r2SCAN meta-GGA gives 3R-AgInO₂ (+1.2% shear strain between [11-20] and [0001]) an energy relative to the unstrained cell of 0.097 meV/atom and a shear stress of 0.115 GPa.